DFT results

NaCu3O2 (R-3m, No. 166), at 2.5 GPa | PBE+D3(BJ) (remark: doubtful) | hole mass (harmonic mean over directions): 0.828 m_e
HfPtS2Se2 (P2/m) | PBE+D3(BJ) | hole mass (harmonic mean over directions): 0.502 m_e
In2GaAlO6 (P-6m2, No. 187), -2.25% biaxial strain in the (0001) plane | DFT (PBEsol) (remark: doubtful) | hole mass (harmonic mean over directions): 2.134 m_e
chromium(VI) oxide (Ama2, No. 40), -2.4% biaxial strain in the (001) plane | DFT (PBE) (remark: doubtful) | hole mass (harmonic mean over directions): 2.618 m_e